Simulation summary

Calculations on Ga8RhSe7 [C2/m] (dopants on nearby sites) with r2SCAN+D3(BJ) yield a d_min(Rh–Rh) of 3.056 Å.